First-principles data

Q: What does r²SCAN give for Sn3PdZr5 [P6_3/mcm]?
A: The magnetization M is 0.0 μ_B/atom.

Q: What does r2SCAN+rVV10 give for BiNiLa2 [Pnma]?
A: The theoretical density is 7.89 g/cc, the formation energy ΔE_cp relative to the most competing phases is -1 meV/atom, the cohesion energy is 4.77 eV/atom and the N(E_F) is 0.21 per eV per atom.

Q: What does r²SCAN give for H_i in ReMg2N3 [C2/m]?
A: The interstitial hydrogen binding energy is -0.54 eV, the effective volume of one added hydrogen atom is 3.5 Å³ and the ΔM_tot of the cell on adding one H atom is 1.08 μB.

Task: estimate the r²SCAN result for Ga7MnAg7NaO8S8 [P1].
Answer: cell volume per atom 18 Å3/atom

Task: estimate the r²SCAN result for Zr8C5O4 [P2_1/m].
Answer: cell volume per atom 13 Å3/atom

Q: What does r²SCAN give for TaNbN2 [P-6m2]?
A: The magnetization M is 0.0 μ_B/atom.

Task: estimate the r²SCAN result for FeNb11Si24 [C222].
Answer: heat of formation -0.5 eV/atom

Task: estimate the the study of adsorption in HSE06+D4 (starting from r2SCAN's structures) result for a (010) slab of InCuS2 [Cm] (remark: at this coverage).
Answer: ΔE_H* (HSE06+D4) 0.32 eV